We ran r²SCAN on HSE06 geometries on an oxygen–hafnium divacancy (Va<sub>O</sub>–Va<sub>Hf</sub>) in HfO<sub>2</sub> [Pca2<sub>1</sub>, No. 29] (charge -1, spin 1/2, on the O site with 3 Hf at a mean 2.10 Å, about C1 symmetry, nucleus: Hf with 7 O at 2.03 to 2.25 Å, 2.08 Å from the atom with the most spin) (remark: this charge is never the stable one; the electron may be partly the host's own; the isotropic part lacks core polarization) and found that its isotropic ¹⁷⁷Hf hyperfine coupling a is -21.3 MHz and its axial ¹⁷⁷Hf hyperfine coupling b (A∥ = a + 2b) is 0.52 MHz.